Crystal & Symmetry & Case & Functional & Mean LTC at 300 K and 50 nm grain size from BTE calculations with a machine-learned force field after changing the mass of one element [W/mK] \\
\hline
LiScSn & F-43m & temperature: 300, grain: 50, mass of: Li, mass: 14.0 & Boltzmann equation in PET-MAD, on a structure that the potential relaxed and DFT didn't, with Li's mass set to 14 & 3.16 \\